DFT results

| formula | system | theory | E_HOMO − E_vac (atom side) [eV] | energy of the lowest unoccupied state referenced to the atom-side vacuum level [eV] |
|---|---|---|---|---|
| single Ca atom on Se-deficient freestanding monolayer 1H-WSe2, two neighbouring Se atoms removed from the top surface | where it lands from above, in a periodic sheet of 79 atoms | r2SCAN+rVV10 | -4.31 | -3.82 |
| single Re atom on freestanding 1H-phase MoSe2 monolayer with both Se atoms removed from each of two neighbouring columns | where it lands, in a periodic sheet of 77 atoms | HSE06+rVV10 on r2SCAN+rVV10 geometries | -5.58 | -4.63 |
| one Zr atom on free-standing monolayer 1H-MoTe2 with one Te vacancy in the upper face | where it lands from above, in a periodic sheet of 62 atoms | HSE06+rVV10 on r2SCAN+rVV10 geometries | -5.02 | -3.62 |